Computed values

Within optB88-vdW, neutral Va$_{F}$ in tetragonal BaAlGeF (P4/nmm) (32-atom cell, from the pure elements) (remark: doubtful: it includes the strain energy of another functional's geometry) is found to have an E$_{form}$ of 6.05 eV.
A (010)-oriented surface of monoclinic NiCo$_2$Se$_4$ (C2/m) (5.3 Å film) was studied in r²SCAN (remark: doubtful: it includes the strain energy of another functional's geometry), where its surface energy per unit area equals 0.62 J m-2.
Within LDA, CuAl2-type AgIn$_2$ (remark: doubtful) is found to have an electronic density of states near the Fermi level (within about 0.4 eV) of 0.364 states/eV per atom.
Within GAM, neutral Va$_{Se}$ (site 1 of 2) in monoclinic Sn$_5$GeSe$_6$ (C2/m) (36-atom cell, from the pure elements) (remark: doubtful: it includes the strain energy of another functional's geometry) is found to have an E$_{form}$ of 1.28 eV.
Within HSE06, a (010)-oriented surface of monoclinic Ca$_2$AgCu$_2$ (C2/c) (8.4 Å film) (remark: doubtful: it includes the strain energy of another functional's geometry) is found to have a surface energy per unit area of 0.76 J m-2.
Within optB86b-vdW, a (110)-oriented surface of tetragonal Nb$_3$In (P4/mmm) (12.0 Å film) is found to have a work function φ of 4.77 eV.
CuAu-ordered copper indium disulfide (P-4m2) was studied in WC, where its computed gap between the highest occupied and lowest unoccupied levels equals 0.000 eV.
Within PBEsol, neutral Va$_{Y}$ in orthorhombic YTa$_2$N$_4$ (Cmcm) (42-atom cell) is found to have an electronic density of states near the Fermi level (within about 0.4 eV) of 0.085 states/eV per atom.
Within PBEsol, a (110)-oriented surface of monoclinic Ti$_4$CN$_3$ (P2/c) (7.6 Å film) is found to have a surface energy per unit area of 2.37 J m-2.
Within r²SCAN, Na$_{Si}$ in tetragonal tribarium silicate (Ba$_3$SiO$_5$) (I4/mcm) (1 in 4) is found to have a unit-cell edge length a of 7.235 Å, a length of lattice vector c of 11.84 Å, an average distance from the impurity site to the 4 nearest atoms of 2.106 Å and a change in cell volume per atom of 3.212 %.
Within PET-OMat-S (machine-learned potential), tetragonal Zr$_4$RhGa (I422) is found to have a compression modulus of 110 GPa.
trigonal GaAl$_5$ (P-3m1) was studied in MS-PBEl, where its electronic density of states near the Fermi level (within about 0.4 eV) equals 0.410 states/eV per atom.